Calculations on Nd2YIn3O9 [P63cm] with r2SCAN+rVV10 (remark: 4f moments left out) yield a magnetization M of 0.0 μB per atom.

Calculations on monoclinic Be₅O₅H [Cm] with r2SCAN yield a magnetization M of 0.0 μB per atom.